Simulation summary

Q: What does r2SCAN meta-GGA give for Ga7 P6 Sb1 (#160) (on the lattice of In7P6Sb)?
A: The mean distance to the closest neighbouring atom is 2.550 Å and the mean Ga-site bond distance (CN = 4) is 2.600 Å.